Computed values

Compound  Case  Method  Remark  Defect level for the vertical transition from charge -1 to 0, measured from the silicon valence band edge [eV]  E(q = 0, geometry of q = -1) − E(q = 0, relaxed geometry) [eV]  Mass-weighted structural difference between the equilibrium geometries in charge states 0 and -1 [amu^½ Å]
Si vacancy near the SiO₂/Si(110) interface  1.0 Å into the Si from interface 1, at a site bonded to 1 O + 3 Si  HSE06  one site in one model; includes a wider rearrangement of the stack; this method missed its lab check; includes rebonding  0.71  0.41  13.2